Relaxed structures from a DFT study of F on O's site next to interstitial H in HfO2 (Pca21); on the O site with 3 Hf at a mean 2.10 Å

They can include metastable forms, forms that only their symmetry keeps from distorting, and reference structures, such as a clean host or a free molecule. Many lattices were held, and may come from another functional. Learned potentials proposed many of the starting structures, and made any amorphous part.

A supercell with the defect (1 F, 1 H, 48 Hf and 95 O atoms, charge -1, net moment 1 μB), relaxed in HSE06:
145
Lattice="-5.2461 -10.0602 5.0588 -5.2461 5.0301 -10.1176 5.2461 -5.0301 -10.1176" pbc="T T T"
Hf -0.159 -1.171 -17.691
O -1.395 0.179 -16.477
O -1.402 -4.849 -16.449
O -0.701 -2.142 -15.833
Hf -2.444 -6.186 -15.164
Hf 0.204 -3.855 -15.209
Hf -2.44 -1.198 -15.209
O -3.85 -0.231 -13.951
O -1.215 0.168 -13.957
O -3.837 -5.198 -13.909
O -1.206 -4.824 -13.926
O -1.922 -7.179 -13.352
O -4.556 -2.842 -13.355
O -4.532 -7.86 -13.348
O 0.691 -2.87 -13.349
O -1.938 -2.144 -13.349
Hf -2.776 1.103 -12.81
Hf -0.171 -6.189 -12.654
Hf 2.45 -3.862 -12.654
Hf -0.171 -1.188 -12.65
Hf -2.785 -8.862 -12.612
Hf -5.419 -6.187 -12.644
Hf -2.81 -3.831 -12.641
O -4.017 -10.248 -11.355
O -1.395 -9.842 -11.357
O -4.032 -5.197 -11.375
O 1.206 -5.206 -11.394
O -1.414 -4.817 -11.39
O 3.816 -4.846 -11.399
O -4.006 0.005 -11.372
O -1.427 0.226 -11.427
F -3.386 2.551 -11.438
O -5.941 -7.202 -10.871
O -3.329 -7.877 -10.811
O -0.709 -7.179 -10.833
O 1.915 -2.856 -10.837
O -3.349 -2.813 -10.843
O -5.933 -2.161 -10.814
O -0.712 -2.144 -10.837
Hf -2.434 -11.242 -10.103
Hf -5.06 -8.872 -10.112
Hf 0.167 -8.87 -10.108
Hf -2.445 -6.18 -10.112
Hf 2.809 -6.201 -10.137
Hf -5.08 -3.857 -10.09
Hf 0.17 -3.844 -10.127
Hf -2.466 -1.127 -10.123
Hf -4.986 1.305 -9.903
H -3.081 1.72 -9.542
O 1.407 -5.221 -8.88
O -1.213 -4.842 -8.865
O 4.029 -4.845 -8.878
O -6.474 0.204 -8.865
O -1.211 0.173 -8.872
O -3.834 -10.247 -8.846
O -1.211 -9.866 -8.839
O -3.837 -5.229 -8.846
O -6.459 -4.865 -8.843
O -3.896 -0.335 -8.807
O -7.104 -7.262 -8.413
O -1.919 -12.218 -8.274
O -4.543 -7.897 -8.281
O 0.717 -7.886 -8.302
O -1.915 -7.205 -8.315
O 3.35 -7.206 -8.336
O -4.569 -2.912 -8.263
O 0.71 -2.861 -8.323
O -7.165 -2.177 -8.3
O -1.92 -2.182 -8.327
O -4.683 1.975 -7.893
Hf -0.168 -11.233 -7.583
Hf -2.797 -8.887 -7.583
Hf 2.458 -8.896 -7.599
Hf -5.458 -6.213 -7.552
Hf -0.179 -6.207 -7.601
Hf 2.457 -3.865 -7.617
Hf -2.811 -3.849 -7.578
Hf -5.429 -1.182 -7.582
Hf -0.178 -1.177 -7.595
Hf -2.812 1.148 -7.597
Hf -8.047 -3.867 -7.539
O 1.224 -5.233 -6.358
O -4.035 -10.252 -6.327
O 1.213 -10.238 -6.323
O -1.411 -9.864 -6.318
O -9.342 -5.151 -6.298
O -4.052 -5.242 -6.309
O -6.689 -4.883 -6.299
O -1.421 -4.861 -6.342
O -3.997 -0.241 -6.301
O -1.384 0.19 -6.34
O -0.707 -12.217 -5.774
O -3.341 -7.888 -5.767
O 1.925 -7.903 -5.781
O -0.709 -7.204 -5.789
O -3.327 -2.887 -5.76
O 1.931 -2.875 -5.822
O -8.575 -2.833 -5.76
O -5.958 -2.183 -5.758
O -0.724 -2.189 -5.829
O -6.032 -7.242 -5.725
O -3.267 2.123 -5.671
Hf -2.449 -11.231 -5.06
Hf -5.069 -8.897 -5.061
Hf 0.16 -3.863 -5.111
Hf -2.445 -1.173 -5.066
Hf 0.165 -13.893 -5.041
Hf 0.17 -8.874 -5.047
Hf -2.447 -6.2 -5.043
Hf -5.086 -3.87 -5.045
Hf -7.739 -6.275 -4.891
O -3.837 -10.244 -3.798
O -1.219 -9.865 -3.795
O -3.832 -5.216 -3.78
O -6.471 -4.852 -3.779
O -1.202 -4.846 -3.816
O -3.835 -0.194 -3.795
O -1.197 0.174 -3.803
O -9.088 -5.163 -3.727
O 0.709 -2.859 -3.4
O -1.911 -12.229 -3.265
O -1.918 -2.173 -3.273
O -4.561 -7.888 -3.241
O -1.909 -7.196 -3.242
O -4.558 -2.862 -3.241
O -7.196 -7.103 -3.027
Hf -2.802 -8.878 -2.523
Hf -5.401 -6.189 -2.479
Hf -0.181 -6.161 -2.48
Hf -2.786 -3.846 -2.517
Hf -0.15 -1.204 -2.528
O -4.027 -10.256 -1.266
O -1.409 -9.862 -1.26
O -1.463 -4.896 -1.301
O -4.043 -5.196 -1.244
O -0.732 -2.219 -0.803
O -3.319 -7.885 -0.73
O -3.343 -2.848 -0.724
O -5.903 -7.169 -0.644
Hf -2.446 -11.245 -0.01
Hf -5.059 -8.889 0.017
Hf -2.444 -6.192 0.005
O -3.811 -10.252 1.277
O -3.838 -5.216 1.267
O -4.537 -7.891 1.822
